First-principles data

compound, space group, system, theory, remark, result
monoclinic HfO2, -, "complex of Hf-site Ti and an O interstitial, -1 charge state, S = 1/2, symmetry close to C1", r2SCAN on HSE06 geometries, this charge is never the stable one, net spin magnetization summed over all Hf sites -0.04 electrons; net spin magnetization summed over all O sites 1.04 electrons; net spin magnetization summed over all Ti sites 0.00 electrons
HfZrO4, Pc, "W on Hf's site next to a vacancy of O, polar orthorhombic phase, Hf and Zr in alternate (001) planes, charge +3, spin 1/2, on the O site with 2 Hf and 2 Zr at a mean 2.19 Å, about C1 symmetry", r2SCAN on HSE06 geometries, -, net spin magnetization summed over all Hf sites 0.01 electrons; net spin magnetization summed over all O sites 0.23 electrons; net spin magnetization summed over all W sites 0.70 electrons; net spin magnetization summed over all Zr sites 0.05 electrons